## InGaZnO4 quenched into the amorphous state at 3 K ps⁻¹, O atom (neighbours Ga at 1.80 Å (which has 4 O), Zn at 1.96 Å (4 O), In at 2.16 Å (5 O)), defect-free, quenched sample 1, 1 eV broadening, energy scale calibrated to ZnO's measured peak
r²SCAN with a full core hole results
remark: such values missed their lab check; a learned potential made the glass
photon energy at which the O K-edge absorption cross section first reaches 0.25 Mb: 531.81 eV
absorption-weighted mean photon energy ⟨E⟩ at the O K edge from 528 to 548 eV: 538.68 eV
O K-edge NEXAFS peak position (1st of 6): 533.2 eV
E_peak (O K-edge XAS, 2nd of 6 peaks): 535.2 eV
energy of the 3rd of 6 peaks in the O K-edge XAS spectrum: 537.2 eV
photon energy of the 4th of 6 absorption maxima at the oxygen K edge: 543.5 eV